Computed values

CuHg2InSe4(102) slab [No. 121] by DFT (r2SCAN) => surface formation energy 0.32 J m-2
Na2Mn(SO4)2(110) slab [No. 15] by r²SCAN+U => surface formation energy 0.48 J m-2
InBr(110) slab [No. 63] by r²SCAN+rVV10 => surface formation energy 0.26 J m-2
Sc2Ir5AlB2(110) slab [No. 127] by DFT (r2SCAN) => surface formation energy 2.55 J m-2
Ta4Fe4Si7(110) slab [No. 139] by DFT (r2SCAN) => surface formation energy 2.22 J m-2
Bi3PtO7(112) slab [No. 20] by r²SCAN+rVV10 => surface formation energy 0.85 J m-2
Hf3Al4C6(0001) slab [No. 166] by DFT (PBEsol) => surface formation energy 1.19 J m-2
Ag4Sb2O5 [Pnna], (101) surface by DFT (r2SCAN) => surface formation energy 0.20 J m-2
YCu4Al [Cmmm], (110) surface by DFT (r2SCAN) => surface formation energy 1.55 J m-2
Pd4GaGe3 [Cm], (100) surface by DFT (r2SCAN) => surface formation energy 1.09 J m-2
Ni3IrGe4(101) slab [No. 6], no spin by DFT (r2SCAN) => surface formation energy 1.62 J m-2
K4P3(021) slab [No. 63] by DFT (r2SCAN) => surface formation energy 0.24 J m-2